DFT results

DFT-r2SCAN gives an isolated Sb solute atom in Cr$_{2}$Ti (Fd$\bar{3}$m) a heat of solution of Sb on Ti's site of 0.47 eV, a heat of solution of Sb on Ti's site at saturation of 2.25 eV and a change of volume by one atom of Sb on Ti's site of 1.7 Å³.